Computed values

triclinic C18H12CuN6S4 (No. 2); r2SCAN+rVV10; bulk modulus: 15 GPa
monoclinic Ba1 Ir2 Si9 (No. 15); r²SCAN; bulk modulus: 131 GPa
hexagonal C1 Gd2 I1 (No. 194); r²SCAN; bulk modulus: 67 GPa
hexagonal Ge3 In6 La7 Ni5 (No. 174); r²SCAN; bulk modulus: 74 GPa
monoclinic Br2 Cl1 Cr1 (No. 12); r2SCAN+U+rVV10; bulk modulus: 21 GPa
EuC6 (P63/mmc); r²SCAN; bulk modulus: 160 GPa
Ca2AlMoO5 (Cc); r2SCAN+U; bulk modulus: 132 GPa
monoclinic Cu1 Se2 Y1 (No. 10); r²SCAN; bulk modulus: 60 GPa